{"compound": "Ge2 O8 Ta1 Y1", "space_group": "I-4m2, No. 119", "method": "r2SCAN+D3(BJ)", "hole mass (harmonic mean over directions) [m_e]": 2.682}
{"compound": "Y1 Zn2 Zr1", "space_group": "Amm2, No. 38", "method": "BEEF-vdW", "remark": "doubtful: it includes the strain energy of another functional's geometry", "formation energy [eV per atom]": -0.20}
{"compound": "Pt1 Rb2 Se2", "space_group": "Immm, No. 71", "method": "EV93", "calculated band gap [eV]": 1.26}
{"compound": "C15 TaV2", "space_group": "Fd-3m", "system": "-1% uniaxial strain along [110]", "measured": "unstrained TaV2 (C-15, Fd-3m): band gap 0 eV (a metal, no gap)", "method": "HISS", "calculated band gap [eV]": 0.00}